We ran PET-OMAD-S (machine-learned potential) on trigonal Cd2SSe [P3m1] and found that its formation energy is -0.59 eV/atom.

When tetragonal TiNb2CN2 [I4/mmm] is calculated with DFT-LDA (remark: doubtful: it includes the strain energy of another functional's geometry), the formation energy is -1.51 eV/atom.

When IrRhCu2 [P3m1] is calculated with r2SCAN meta-GGA, the elastic Debye temperature is 385.6 K.

We ran DFT (PBEsol) on orthorhombic Ca2Pd2Ag [Immm] and found that its bulk modulus is 73 GPa.

We ran MACE-MPA-0 (machine-learned potential) on tetragonal TiNbCN [P4/mmm] and found that its formation energy is -1.04 eV/atom.

We ran HSE06@PBE on zinc blende CdS (uniaxially strained by +2.4% along [111]) and found that its calculated band gap is 1.95 eV. As measured, unstrained CdS (sphalerite, F-43m) has a band gap of 2.42 eV (298 K).

When hexagonal close-packed Ru (under 9 GPa pressure) is calculated with DFT (PBEsol), the bulk modulus is 394 GPa. In experiments on Ru (hcp, P63/mmc) at ambient pressure, the bulk modulus is 320.8 GPa.

When alpha-AlH3 is calculated with PET-OMat-S (machine-learned potential), the formation energy is -0.03 eV/atom. In the lab, it shows a formation enthalpy of -12 kJ/mol (298 K, calorimetry).

We ran DFT (PBEsol) on orthorhombic B3NP2 [Imm2] and found that its longitudinal speed of sound in a polycrystal is 12.09 km/s, its transverse speed of sound in a polycrystal is 7.765 km/s and its elastic Debye temperature is 1198 K.

We ran DFT (PBE) on NaCl-type LaSb and found that its density of states within about 0.2 eV of the Fermi level is 0.133 states/eV per atom, its shear modulus (Hill average) is 29.29 GPa, its Young's modulus (Hill average) is 74.03 GPa, its elastic constant C11 is 126.8 GPa, its elastic constant C12 is 14.90 GPa and its elastic constant C44 is 18.40 GPa.

When trigonal Ti2TaC2N [P-3m1] is calculated with PET-OMAD-S (machine-learned potential), the bulk modulus is 267 GPa.

We ran PET-OMAD-S (machine-learned potential) on α-Ti [P63/mmc] (-3.6% biaxial strain parallel to (0001), zero out-of-plane strain) and found that its lowest optical phonon at the zone centre (negative if imaginary) is 106.6 cm⁻¹.

When cubic Ni2AgSn [Fm-3m] is calculated with DFT (PBEsol), the volume is 14.1 Å³/atom.

When tetragonal Na2PbO2 [I4/mmm] (at the lattice parameters of Na2HgO2) is calculated with DFT (PBEsol), the density of states within about 0.2 eV of the Fermi level is 0.302 states/eV per atom.

When Cs2AgBiCl6 double perovskite [Fm-3m] is calculated with DFT (PBEsol), the mean electron effective mass is 0.37 m_e.

We ran DFT (PBEsol) on α-GeTe [R3m] (remark: doubtful) and found that its thermal expansion coefficient along the c axis at 300 K is 5.753 10⁻⁶/K. As measured, GeTe (R3m) has a linear thermal expansion coefficient of 23 10⁻⁶/K (298 K).